Computed values

crystal; space group; system; theory; remark; isotropic ¹⁷⁷Hf hyperfine coupling a [MHz]; axial ¹⁷⁷Hf hyperfine coupling b (A∥ = a + 2b) [MHz]
baddeleyite-type hafnium oxide; -; S substitutional on O next to a Mg substitutional on Hf (S_O–Mg_Hf), charge -1, spin 1/2, on the O site with 3 Hf at a mean 2.08 Å, about C1 symmetry, nucleus: Hf with 6 O at 2.09 to 2.22 Å and 1 S at 2.47 Å, 2.47 Å from the atom with the most spin; r2SCAN on HSE06 geometries; "this charge is never the stable one; the isotropic part lacks core polarization"; -18.1; -0.75
zircon-type hafnium silicate; -; O monovacancy next to a F substitutional on O (V_O–F_O), charge -2, spin 1/2, about Cs symmetry, nucleus: Hf with 7 O at 2.20 to 2.72 Å and 1 Si at 2.51 Å, with the most spin; PBEsol on HSE06 geometries; "hardly checked against measurements for such a metal; the orbital term is left out, and may be large; the isotropic part lacks core polarization"; -29.2; -10.9
HZO; Pc, monoclinic; Ga substitutional on Hf next to a F substitutional on O (Ga_Hf–F_O), polar orthorhombic phase, Hf and Zr in alternate (001) planes, charge -1, spin 1/2, on the O site with 2 Hf and 1 Zr at a mean 2.11 Å, about C1 symmetry, nucleus: Hf with 7 O at 2.04 to 2.26 Å, 3.5 Å from the atom with the most spin; r2SCAN on HSE06 geometries; "this charge is never the stable one; the isotropic part lacks core polarization"; 5.34; 0.52
wurtzite aluminum nitride; P63mc, hexagonal; Li substitutional on Al next to a Hf substitutional on Al (Li_Al–Hf_Al), charge +1, spin 1, about Cs symmetry, nucleus: Hf with 5 N at 1.99 to 2.82 Å, part of the defect, 4.43 Å from the atom with the most spin; PBEsol on HSE06 geometries; the isotropic part lacks core polarization; -0.60; 1.22
α-quartz GeO2; P3121; Hf on Ge's site next to interstitial H, charge 0, spin 1/2, about C1 symmetry, nucleus: Hf with 4 O at 1.91 to 2.02 Å, part of the defect, 3.07 Å from the atom with the most spin; HSE; "this charge is never the stable one; the isotropic part lacks core polarization"; 54.7; 5.56
baddeleyite (zirconia); -; Mg substitutional on Zr next to a Hf substitutional on Zr (Mg_Zr–Hf_Zr), charge -1, spin 1/2, about C1 symmetry, nucleus: Hf with 7 O at 2.05 to 2.23 Å, part of the defect, 2.23 Å from the atom with the most spin; HSE; "this charge is never the stable one; the isotropic part lacks core polarization"; -16.5; -0.73